According to GGA-PBEsol, a nanosheet of SnS has an average two-dimensional elastic modulus E_2D of 33.78 N/m. According to GGA-PBEsol, a nanosheet of ordered In0.5Ga0.5Se0.5Te0.5 has an average two-dimensional elastic modulus E_2D of 50.43 N/m. According to GFN1-xTB (tight binding), a nanosheet of MoS2 has an average two-dimensional elastic modulus E_2D of 78.83 N/m. At the GGA-PBE level, a nanosheet of MoSe2 shows an average two-dimensional elastic modulus E_2D of 104.3 N/m. At the PET-OMAD-S (machine-learned potential) level, a nanosheet of GeSe shows an average two-dimensional elastic modulus E_2D of 32.43 N/m. At the PBE+D3(BJ) level, a nanosheet of Si shows an average two-dimensional elastic modulus E_2D of 72.51 N/m. At the GGA-PBE level, a nanosheet of VSeTe shows an average two-dimensional elastic modulus E_2D of 64.82 N/m and a maximum local spin moment of 0.971 Bohr magnetons. At the DFT-LDA level, a nanosheet of AlS shows an average two-dimensional elastic modulus E_2D of 38.86 N/m. According to GGA-PBE, a nanosheet of GeS (remark: doubtful: it relaxed to a cell whose proportions differ from the given one's by over 8%) has an average two-dimensional elastic modulus E_2D of 21.78 N/m. At the SevenNet-0 (machine-learned potential) level, a nanosheet of Bi2S3 shows an average two-dimensional elastic modulus E_2D of 46.21 N/m. According to GGA-PBEsol, a nanosheet of Ge2In2S5 has an average two-dimensional elastic modulus E_2D of 125.3 N/m. At the r²SCAN+D3(BJ)-ATM level, a sheet of HfSTe shows an average two-dimensional elastic modulus E_2D of 66.77 N/m.